Simulation summary

According to r2SCAN meta-GGA, an O atom (bonded to 2 In, 1 Ga and 1 Zn; 2.92 Å from the defect) at an O vacancy holding two H (charge 0; as two H on metals; the missing O was bonded to 2 Ga and 1 Zn; nearest metals Ga at 1.9 Å, Zn at 2.1 Å, Ga at 2.2 Å, In at 3.4 Å and Ga at 3.7 Å) in underdense amorphous InGaZnO₄ of density 5.24 g/cm³ (remark: not checked against measurements; a learned potential made the glass; with the core hole its sign may differ) has an initial-state ΔBE(O 1s) vs. the O mean in the defect-free film of 0.53 eV and an initial-state contribution to the O 1s binding energy shift, referenced to the same atom with no defect present of -0.06 eV.
According to r2SCAN meta-GGA, an O atom (bonded to 1 In and 2 Ga; 2.36 Å from the defect) at an O vacancy holding one H (charge +1; as H on metal; the missing O was bonded to 1 In and 3 Ga; nearest metals Ga at 1.6 Å, Ga at 2.3 Å, In at 2.4 Å, Ga at 2.5 Å and Ga at 3.1 Å) in amorphous In-Ga-Zn oxide (In:Ga:Zn = 1:3:2) (remark: not checked against measurements; a learned potential made the glass; without the cell's charged background, about 0.2 eV higher per unit of positive charge; with the core hole its sign may differ) has an initial-state ΔBE(O 1s) vs. the O mean in the defect-free film of 0.62 eV and an initial-state contribution to the O 1s binding energy shift, referenced to the same atom with no defect present of 0.40 eV.
According to r2SCAN meta-GGA, an O atom (bonded to 1 Ga and 2 Zn; 3.11 Å from the defect) at interstitial H (charge -1; as a hydroxyl; nearest metals Zn at 2.2 Å, Zn at 2.4 Å, Zn at 2.4 Å, Ga at 2.6 Å and In at 2.9 Å) in amorphous indium gallium zinc oxide with an atomic ratio of In:Ga:Zn = 1:1:4 (remark: not checked against measurements; a learned potential made the glass; it may ionize in a larger cell; metals trap two of the electrons, and in HSE06 such forms are almost never as stable as charge +1; without the cell's charged background, about 0.2 eV higher per unit of positive charge; with the core hole its sign may differ) has an initial-state ΔBE(O 1s) vs. the O mean in the defect-free film of -0.77 eV and an initial-state contribution to the O 1s binding energy shift, referenced to the same atom with no defect present of -0.24 eV.
At the r2SCAN meta-GGA level, an O atom (bonded to 1 Ga and 3 Zn; 3.90 Å from the defect) at an O vacancy (charge +2; the missing O was bonded to 1 In and 2 Zn; nearest metals In at 2.1 Å, Zn at 2.3 Å, Zn at 3.0 Å, Ga at 3.3 Å and Zn at 3.4 Å) in amorphous indium gallium zinc oxide with an atomic ratio of In:Ga:Zn = 1:3:6 (remark: not checked against measurements; a learned potential made the glass; without the cell's charged background, about 0.2 eV higher per unit of positive charge; with the core hole its sign may differ) shows an initial-state ΔBE(O 1s) vs. the O mean in the defect-free film of 0.60 eV and an initial-state contribution to the O 1s binding energy shift, referenced to the same atom with no defect present of 0.07 eV.